Rh_3 supported on α-cristobalite SiO$_2$(101) with Si-CH$_3$ groups at a coverage of 4.9 nm⁻², most stable three-dimensional or standing geometry; r2SCAN+rVV10; d$_{min}$(Rh-Rh) in the cluster 2.36 Å; shortest distance to a surface H atom 2.06 Å; cluster charge by Bader (QTAIM) partitioning 0.00 e; total Hirshfeld spin moment of the cluster 3.0 Bohr magnetons; metal–support adhesion energy of the whole cluster, with the free cluster held in its adsorbed shape (positive if bound) 1.39 eV
a 3-atom Rh cluster on β-Si3N4(10-10) with 4.5 NH2 and 4.5 NH per nm², lowest heaped or upright form; r2SCAN+rVV10 (remark: the program warned about an electronic state); d$_{min}$(Rh-Rh) in the cluster 2.38 Å; shortest distance to a surface N atom 2.15 Å; cluster charge by Bader (QTAIM) partitioning -0.22 e; total Hirshfeld spin moment of the cluster 2.9 Bohr magnetons; metal–support adhesion energy of the whole cluster, with the free cluster held in its adsorbed shape (positive if bound) 3.10 eV
rhodium cluster (n = 6) on a bare TiN(100) substrate, most stable three-dimensional or standing geometry; r2SCAN+rVV10; d$_{min}$(Rh-Rh) in the cluster 2.55 Å; shortest distance to a surface N atom 1.96 Å; cluster charge by Bader (QTAIM) partitioning -1.60 e; total Hirshfeld spin moment of the cluster 0.0 Bohr magnetons; metal–support adhesion energy of the whole cluster, with the free cluster held in its adsorbed shape (positive if bound) 13.30 eV
Rh ad-cluster of 2 atoms on W(110), lowest-energy flat-lying configuration; r2SCAN+rVV10; d$_{min}$(Rh-Rh) in the cluster 2.86 Å; shortest distance to a surface W atom 2.42 Å; cluster charge by Bader (QTAIM) partitioning -1.27 e; total Hirshfeld spin moment of the cluster 0.0 Bohr magnetons; metal–support adhesion energy of the whole cluster, with the free cluster held in its adsorbed shape (positive if bound) 11.07 eV